First-principles data

When N on O's site next to a vacancy of O in bixbyite In2O3 (space group Ia-3) (net spin 1 μB at charge +2 and 0 μB at charge +1, in a metastable form at charge +2) is calculated with DD-r2SCAN + one-dimensional multiphonon theory with HSE06 coupling (remark: one charge is never the lowest (negative U); the host also self-traps holes; the repulsion is overstated; such values missed their lab check badly, and real capture can be far faster), the σ<sub>p</sub> (direct multiphonon, 300 K, q = +1) is 1.4e-20 cm².